Task: estimate the transition-state theory on rev-vdW-DF2//r²SCAN+rVV10 result for the reaction Mo(PhEt)2 → C16H19Mo* + H* (by C-H scission; Mo(PhEt)2 = bis(ethylbenzene)molybdenum) on clean (110) surface of molybdenum (surface cell area 1.12 nm², p = 10 Pa) (remark: this method missed its lab check on sticking probabilities; a lower path may exist; a structure isn't fully relaxed; crowded by its periodic images).
Answer: log10 of the reaction probability per surface collision at 250 °C 0.0

Q: What does HSE give for Be-substituted wurtzite ZnO (33.3% cation-site substitution) (fully relaxed, single Zn32Be16O48 SQS) (remark: not checked against measurements)?
A: The open-circuit longitudinal sound velocity along the c axis is 7.09 km s⁻¹.

Q: What does B3LYP-D4/C-PCM give for the first transition state in the aqueous oxidation of the Si-H bond of Si(GeH3)F2-H (a cluster model of SiGe) by peracetic acid (3 further explicit waters, etchant at 1 mol/L, multistep oxidation; at this point: Si-O forms and H transfer)?
A: The Si–H_LG distance (LG: leaving group) is 1.472 Å, the imag. freq. (abs. value) is 395 cm-1, the silicon–oxygen separation along the forming bond is 2.075 Å and the angle of the bond being formed to the leaving-group bond is 82 °.

Q: What does rev-vdW-DF2//r²SCAN+rVV10 give for SiMe3(OEt) adsorbed on Si0.5Ge0.5(100)-(2×1), with one H on each dimer atom (coverage 0.82 per nm², intact) (remark: not checked against measurements; one random arrangement of the alloy)?
A: The adsorption energy (negative if bound) is -0.41 eV.

Q: What does r²SCAN + Boltzmann transport with electron-phonon scattering give for ε-H2Ti [I4/mmm] (remark: this method missed its lab check on Hall coefficients for a constant mean free path)?
A: The 295 K ordinary Hall coeff. (low field, B along a, − for electrons, + for holes) is -3.86 ×10⁻¹⁰ m³/C, the weak-field ordinary Hall constant at 295 K for a c-axis field (positive if hole-like) is -7.94 ×10⁻¹⁰ m³/C, the direction-averaged ordinary low-field Hall coefficient R_H at 295 K (negative for electrons) is -5.22 ×10⁻¹⁰ m³/C and the 295 K Hall mobility calculated from directional means (phonon scattering only) is 22 cm²/Vs.

Q: What does ωB97M-V//r²SCAN+rVV10 give for the reaction O-H* + SnCl4 → O-SnCl3* + HCl on amorphous HfO2 with 6.7 OH per nm² (1.19 nm² cell) (remark: r2SCAN+rVV10 missed its lab check on barriers; a lower path may exist; one patch of a glass that a learned potential made; the saddle may be that of another motion)?
A: The ΔE‡ (from the adsorbed state) is 1.55 eV and the E_TS relative to the separated reactants is -0.64 eV.

Q: What does r²SCAN+rVV10 give for a freestanding (112)-oriented tetragonal ZrO2 (P42/nmc) thin film with a thickness of 8 cation layers (each surface loses 2 O per 37 Å² cell and gains 2 F per O lost, hkl referred to a 3.6 × 3.6 × 5.2 Å cell) (remark: not checked against measurements)?
A: The cation sublattice layer spacing L1–L2 (L1 at the surface, both faces averaged) is 1.750 Å, the cation sublattice layer spacing L2–L3 (L1 at the surface, both faces averaged) is 1.878 Å, the cation sublattice layer spacing L3–L4 (L1 at the surface, both faces averaged) is 1.817 Å and the cation sublattice layer spacing L4–L5 (L1 at the surface, both faces averaged) is 1.836 Å.

Task: estimate the transition-state theory on ωB97M(2)//PBE0-D3(BJ) with Lindemann falloff result for the gas-phase reaction Si2Cl6 → SiCl4 + SiCl2 (remark: the same calculation in ωB97M-V missed its lab check on main-group rates).
Answer: log10(k_uni/s⁻¹) at 300 °C, 100 Pa N2 buffer gas -4.4

Task: estimate the transition-state theory on r²SCAN+rVV10 (no better than guessing on published processes) result for the initial uptake of RuO4 after the inhibitor benzotriazole (100 Pa; a layer with a one-molecule gap in each cell wherever it stays) on bare TiN(100) vs. amorphous SiO2 (4.1 OH nm⁻²) (precursor pressure at the surface 10 Pa) (remark: this method missed its lab check on sticking probabilities; first steps on ideal surfaces, not a film's selectivity; one patch of a glass that a learned potential made; the limits are for a further step that takes 1 s or no time; the slab has a lower form; this approach missed its lab check on selectivity; uptake on SiO2 is rough; uptake on TiN(100) is rough).
Answer: lower end of the estimated range of log10 of the TiN(100) versus SiO2 uptake-rate ratio at 150 °C 4.4, lower end of the estimated range of log10 of the TiN(100) versus SiO2 uptake-rate ratio at 250 °C 0.9, lower end of the estimated range of log10 of the TiN(100) versus SiO2 uptake-rate ratio at 350 °C 0.7, upper bound of the log10 uptake-rate ratio of TiN(100) to SiO2 at 150 °C 16.5, upper bound of the log10 uptake-rate ratio of TiN(100) to SiO2 at 250 °C 2.5 and upper bound of the log10 uptake-rate ratio of TiN(100) to SiO2 at 350 °C 4.2

Q: What does B2GP-PLYP-D3(BJ)//ωB97X-D3(BJ) give for the gas-phase dissociation TaEtCl3 → TaEtCl2 + Cl (remark: not checked against measurements; a ground state's spin is unsure)?
A: The bond strength (BDE, 0 K) is 4.73 eV.

Q: What does a collision-limit estimate on ωB97M(2)//PBE0-D3(BJ) with Lindemann falloff give for the gas-phase reaction Ru(C6H6)(chd) → Ru(C6H6) + chd (chd: 1,3-cyclohexadiene) (remark: not checked against measurements; far from the other functionals; the products need a change of spin)?
A: The log10 of the upper limit to the rate constant in s⁻¹ at 300 °C in 100 Pa of N2 is -16.0.

Q: What does GGA-PBEsol give for Hf0.5Zr0.5O2 in the tetragonal P42/nmc structure with Zn replacing 3.12% of the cations, charge-balanced by vacancies on 1.56% of the O sites (fully relaxed, single Zr16Hf15ZnO63 SQS) (remark: not checked against measurements)?
A: The ⟨ε_∞⟩ is 5.33.

Q: What does ωB97M-V/C-PCM//B3LYP-D4 give for HCl attack on an In(OH)2(H2O)-PH2 cluster representing InP with In–P bond rupture in aqueous medium (3 additional explicit water molecules, 1 M preassociated etchant, incoming ligand binds to the metal first) (remark: this method missed its lab check; the metal has fewer neighbors than in many solids, so may react far more easily than its film; the metal may hold too few waters; ωB97M-V's barriers on metals are below measured ones)?
A: The activation free energy at 25 °C (largest rise from the reactants or any earlier minimum) is 97.0 kJ mol⁻¹ and the log10(k_Eyring/s⁻¹) per bond at 25 °C with 1 mol/L pre-associated etchant is -4.2.

Q: What does r²SCAN on r²SCAN+rVV10 geometries give for intact adsorbed trimethyl(pyrrolidino)silane on bare TiN(100) (coverage 0.86 per nm²)?
A: The work function (WF) of the surface with the adsorbed species is 2.01 eV.

Q: What does RPBE//rev-vdW-DF2 give for the reaction RuOF4* + H* → RuOF3* + HF* on Ru(0001) (remark: this method puts whole depositions too far uphill)?
A: The energy change of the surface reaction, each species adsorbed on its own is 0.01 eV.

Q: What does PBE0-D3(BJ)//ωB97X-D3(BJ) give for the post-reaction complex for the gas-phase ligand metathesis AlH(CH3)2 + SiH2I2 → Al(CH3)2I + SiH3I (spin singlet) (remark: not checked against measurements)?
A: The relative enthalpy ΔH at 298 K (isolated reactants taken as zero) is -120.4 kJ mol⁻¹.